Simulation summary

crystal & space group & functional & calculated onset energy in excess of the band gap Eg [eV] & direct absorption onset at α = 10 μm⁻¹ [eV] & α_direct at λ = 589 nm [per μm] & ideal solar cell efficiency for a 0.5 μm thick absorber with direct absorption only [%] \\
\hline
KPbAs & P6_3mc & r²SCAN+rVV10 shifted to the HSE06 gap & 0.20 & 1.71 & 20 & 17.8 \\